Within r2SCAN, triclinic ordered Hf₀.₈₇₅Zr₀.₁₂₅O₂ in P1 (calculated at 300 K) is found to have a phonon thermal conductivity of 9.1 W/m-K, a κ_lat without phonon-isotope scattering of 9.1 W/m-K, a κ_L at 100 nm grain size of 5.6 W/m-K, a phononic thermal diffusivity of 3.2 mm²/s, a constant-volume heat capacity of 2.81 MJ/(m³ K) and a heat-capacity-weighted anharmonic linewidth-to-frequency ratio in percent of 1.7.

wurtzite InP in P6₃mc was studied in r2SCAN+rVV10, where its percentage lattice strain Δa/a at 1% volume dilatation equals 0.34 and its percent c-axis strain at 1% volumetric strain equals 0.32.

Within r2SCAN+rVV10, Ba2SrBi2 in P-3m1 is found to have an average vibrational frequency of the barium atoms of 78 cm^-1, an average vibrational frequency of the strontium atoms of 77 cm^-1 and an average vibrational frequency of the bismuth atoms of 65 cm^-1.

Within r2SCAN, Rb2Si4O9 in P63/m (at 300 K) is found to have a median free path ℓ of the phonons that carry heat of 16 nm, a v_median of heat-carrying phonons of 3.1 km/s and a thermal-conductivity-weighted median phonon lifetime of 8.0 ps.